We ran r2SCAN meta-GGA on P trapped at a vacancy of Al in Ni3Al in Pm-3m (P next to 12 Ni) (remark: not checked against measurements; run without spin, though r2SCAN would give the crystal moments) and found that its Eb of interstitial P to the vacancy (no ZPE, Eb > 0 for attraction) is 3.76 eV and its interstitial P–vacancy binding energy including zero-point energy (positive = attractive) is 3.82 eV. We ran RPBE on rescaled r2SCAN geometries on P bound to the Ru vacancy in tetragonal Al3Ru2 in No. 139 (P next to 4 Ru and 5 Al, one Al atom moved from its own site to a site of Ru) (remark: not checked against measurements) and found that its Eb of interstitial P to the vacancy (no ZPE, Eb > 0 for attraction) is 3.83 eV and its P–vacancy binding energy (relative to interstitial P, positive for attraction, with r2SCAN ZPE correction) is 3.85 eV.